DFT results

We ran HSE on Ca on C's site in 4H-SiC (P63mc) (on the 2b site with 4 Si neighbours at a mean 1.88 Å) and found that its distance from the Ca atom to its nearest neighbour, Si (charge +1) is 2.41 Å, its displacement of the Ca atom from the lattice site (charge +1) is 0.95 Å, its distance from the Ca atom to its nearest neighbour, C (charge 0) is 2.21 Å, its displacement of the Ca atom from the lattice site (charge 0) is 1.50 Å, its distance from the Ca atom to its nearest neighbour, C (charge -1) is 2.40 Å and its displacement of the Ca atom from the lattice site (charge -1) is 0.88 Å.
When a Ca_{Si} center in GeSi3 (P-4m2) (ordered alloy, 2g site coordinated by 2 Si and 2 Ge, mean distance 2.38 Å) is calculated with DD-RSH-CAM (remark: this charge state isn't settled), the distance from the Ca atom to its nearest neighbour, Si (charge +1) is 2.79 Å, the displacement of the Ca atom from the lattice site (charge +1) is 1.00 Å, the distance from the Ca atom to its nearest neighbour, Si (charge 0) is 2.83 Å, the displacement of the Ca atom from the lattice site (charge 0) is 1.00 Å, the distance from the Ca atom to its nearest neighbour, Si (charge -1) is 2.84 Å and the displacement of the Ca atom from the lattice site (charge -1) is 0.94 Å.